First-principles data

transition-state theory on rev-vdW-DF2//r²SCAN+rVV10 predicts that the reaction Cl* + H* → HCl(g) (recombinative desorption) at the two atoms of one dimer (Si-Cl and Si-H) on otherwise H-covered Si(001)-2×1 at ε∥ = −1.5% (2.29 nm² surface cell) (remark: r2SCAN+rVV10 missed its lab check on barriers; the products lie above the transition state; the saddle may be that of another motion) has a lg(k/s⁻¹) at 400 °C of -4.4, a lg(k/s⁻¹) at 600 °C of 0.0, a lg(k/s⁻¹) at 800 °C of 2.8 and a lg(k/s⁻¹) at 1000 °C of 4.7. transition-state theory on RPBE//r²SCAN+rVV10 predicts that the etch step *MoO2 + *Cl → MoO2Cl(g) (the Mo is an adatom, and takes Cl from the terrace) on Mo(110) with its terrace covered by 5.4 Cl per nm² (1.12 nm² surface cell) (remark: not checked against measurements; a lower path may exist; the products lie above the transition state) has a log k (k in s⁻¹) for barrier crossing from the initial state at 25 °C of 11.8. transition-state theory on r²SCAN+rVV10 gives the reaction O-Hf(C5H5)(NMe2)2* + O3 → O-Hf(C5H5)(NMe2)(NMeCH2-OOOH)* (oxidant's insertion; following O-H* + HfCp(NMe2)3 → O-Hf(C5H5)(NMe2)2* + HNMe2; the grafted Hf is bonded to one O of the surface) on SiO2(101) surface (α-cristobalite) bearing 4.9 OH/nm² as single silanols (1.63 nm² surface cell) (remark: not checked against measurements; a barrierless path may exist; a higher saddle may lie on the way; a lower path may exist; an electron probably moves on adsorption; one determinant describes ozone poorly; the surface has already gained unpaired spins) a base-10 logarithm of the rate constant (s⁻¹) at 100 °C, with the adsorbed state as the initial state of 5.8, a base-10 logarithm of the rate constant (s⁻¹) at 200 °C, with the adsorbed state as the initial state of 7.0, a base-10 logarithm of the rate constant (s⁻¹) at 300 °C, with the adsorbed state as the initial state of 7.9 and a base-10 logarithm of the rate constant (s⁻¹) at 400 °C, with the adsorbed state as the initial state of 8.4. transition-state theory on HSE06-D3(BJ)//r²SCAN+rVV10 predicts that the reaction SiHCl* → SiH* + Cl* (decomposition of an adsorbed fragment; the group's Cl moves to a surface Ge atom that is three or more bonds from its site) bridging neighbouring atoms of two dimers in one row (Ge and Ge) on otherwise clean Si(001)-2×1, with its top layer of Ge (2.36 nm² cell) (remark: r2SCAN+rVV10 missed its lab check on barriers; a state with two lone dangling bonds may have a lower, spin-polarized form) has a base-10 logarithm of the rate constant (s⁻¹) at 400 °C, with the start of the path as the reference state of 5.2, a base-10 logarithm of the rate constant (s⁻¹) at 600 °C, with the start of the path as the reference state of 6.9, a base-10 logarithm of the rate constant (s⁻¹) at 800 °C, with the start of the path as the reference state of 8.1 and a base-10 logarithm of the rate constant (s⁻¹) at 1000 °C, with the start of the path as the reference state of 8.8.